DFT results

With GGA-PBEsol, we obtain for the (110) surface of VPt4Pd2 (space group C2/m) (3.5 Å film) a surface energy of 2.3 J/m2.

With GGA-PBEsol, we obtain for a (110)-oriented surface of Fe4Hf5Mo (space group P4/mmm) (t_film = 6.6 Å) a surface energy of 2.5 J/m2.